HISS run on N substituting for the Si atom at a dangling-bond site (three Si back bonds) near the SiO₂/Si(001) interface, 0.8 Å into the Si from interface 2 (remark: one site in one model; one charge is only metastable; the same calculation in HSE06 missed its lab check) finished: -1/-2 trap level above the silicon valence band edge = 1.93 eV
HSE run on Si vacancy near the interface in a HfO₂/SiO₂/Si(110) stack, 4.4 Å into the Si from interface 4, the lower (110) face of Si against SiO2, at a site bonded to 4 Si (remark: one site in one model; this method missed its lab check) finished: -1/-2 trap level above the silicon valence band edge = 1.06 eV, distance of the (-1/-2) trap level below EC of Si = 0.06 eV, Fermi level above the amorphous HfO₂ VBM at which charge states -1 and -2 have equal formation energy = 3.63 eV, thermodynamic transition level (-1/-2), energy below the conduction band minimum of amorphous HfO₂ = 1.92 eV, Fermi level above the amorphous SiO₂ VBM at which charge states -1 and -2 have equal formation energy = 4.64 eV, thermodynamic transition level (-1/-2), energy below the conduction band minimum of amorphous SiO₂ = 2.83 eV
TASK run on interstitial H near the interfaces of the Si(001)/SiO₂/ZrO₂ stack, 0.4 Å into the amorphous ZrO2 from interface 2, the first interface of SiO2 with ZrO2, bonded to 1 O at charge +1, bonded to 2 Zr at charge -1 (remark: one site in one model; one charge is only metastable; the H stays a proton, with its electrons on the stack's own atoms; its depth differs with its charge; the same calculation in HSE06 missed its lab check) finished: 0/-1 trap level above the silicon valence band edge = -1.03 eV
HSE run on interstitial O near the interface of HfO2 on Si(001), 0.9 Å into the amorphous HfO2 from interface 2, the lower (001) face of Si against HfO2, bonded to 1 Hf + 1 Si at charge 0, bonded to 1 Hf + 1 Si at charge -2 (remark: one site in one model; a metastable level; its rebonding leaves an atom further out short of a bond; this method missed its lab check) finished: -1/-2 trap level above the silicon valence band edge = 0.17 eV, distance of the (-1/-2) trap level below EC of Si = 0.95 eV, Fermi level above the amorphous HfO₂ VBM at which charge states -1 and -2 have equal formation energy = 3.01 eV, thermodynamic transition level (-1/-2), energy below the conduction band minimum of amorphous HfO₂ = 2.54 eV
TASK run on Sb-substituted Si dangling-bond site (two Si and one O back-bonds) near the Al₂O₃/Si(001) interface, 0.6 Å into the Si from interface 2, the lower (001) face of Si against Al2O3 (remark: one site in one model; one charge is only metastable; the same calculation in HSE06 missed its lab check) finished: 0/-1 trap level above the silicon valence band edge = -0.28 eV
TASK run on an N vacancy with added O near the interface of Si3N4 on Si(001), 0.3 Å into the amorphous Si3N4 from interface 1 (remark: one site in one model; one charge is only metastable; the defect moves or rebonds away from this site; includes a wider rearrangement of the stack; the same calculation in HSE06 missed its lab check) finished: 0/-1 trap level above the silicon valence band edge = 2.09 eV
HISS run on Si vacancy near the interface in a Hf₀.₅Zr₀.₅O₂/SiO₂/Si(001) stack, 7.2 Å into the Si from interface 1, the upper (001) face of Si against SiO2, at a site bonded to 4 Si (remark: one site in one model; one charge is only metastable; a nearby site is lower; a lower state of another sort isn't counted; the same calculation in HSE06 missed its lab check) finished: +2/+1 trap level above the silicon valence band edge = -0.02 eV
HISS run on (V_O + 2F) defect near the interface of Si₄O₅N₂ with the Si(001) substrate, 0.6 Å into the Si from interface 2 (remark: one site in one model; a metastable level in HSE06; a nearby site is lower; a lower state of another sort isn't counted; the same calculation in HSE06 missed its lab check) finished: +2/+1 trap level above the silicon valence band edge = 0.20 eV
r²SCAN run on near-interface O interstitial in Si₂N₂O/Si(001), 0.3 Å into the Si from interface 2, bonded to 2 Si at charge 0, bonded to 2 Si at charge -2 (remark: one site in one model; one charge is only metastable; its rebonding leaves an atom further out short of a bond; the defect moves or rebonds away from this site; the same calculation in HSE06 missed its lab check) finished: 0/-1 trap level above the silicon valence band edge = 2.14 eV